First-principles data

bcc iron (001) (space group No. 229), 7.2 Å thick film by PET-OMat-S (machine-learned potential) -> surface energy σ 2.67 J/m²; vs expt.: Fe (δ, Im-3m): mean surface energy = 2.08 J/m² (polycrystal)
rock-salt SrS (space group Fm-3m), (001) surface, 14.9 Å film by r²SCAN (remark: doubtful: it includes the strain energy of another functional's geometry) -> surface energy σ 0.45 J/m²
rock-salt MgS (space group Fm-3m), (001) surface, 10.4 Å film by PBEsol -> surface energy σ 0.49 J/m²
orthorhombic ordered Ta₀.₅Nb₀.₅As₀.₅P₀.₅ (100) (space group No. 44), 6.7 Å thick film by PBE (remark: doubtful: it includes the strain energy of another functional's geometry) -> surface energy σ 2.35 J/m²
In2AlAsSb2 (space group P3m1), (11-20) surface, 6.6 Å film by PBEsol -> surface energy σ 0.46 J/m²
Zn2SSe (space group R3m), (11-20) surface, 3.9 Å film by PET-OMAD-S (machine-learned potential) -> surface energy σ 0.35 J/m²
tetragonal TaVC₂ (110) (space group No. 123), 8.7 Å thick film by PBEsol (remark: doubtful: it includes the strain energy of another functional's geometry) -> surface energy σ 1.73 J/m²
GaB2N3 (space group Imm2), (100) surface, 8.2 Å film by LDA (remark: doubtful: it includes the strain energy of another functional's geometry) -> surface energy σ 1.96 J/m²